According to r²SCAN+rVV10, Ca2AgCl5 (Cm) has a mean atomic volume of 26.2 Å3/atom.
According to r²SCAN+rVV10, InTa₂S₄ (P3m1) has a majority-minus-minority spin polarisation of the current of 0.0 %, a root mean square Fermi velocity of 5.05 10⁵ m/s, a lowest intraband plasma frequency over all polarization directions of 1.92 eV, a resistivity–MFP product of 17.9 10⁻¹⁶ Ω m², a resistivity–mean free path product along the most favorable axis of 13.4 10⁻¹⁶ Ω m² and a highest ρλ among the transport axes of 55.0 10⁻¹⁶ Ω m².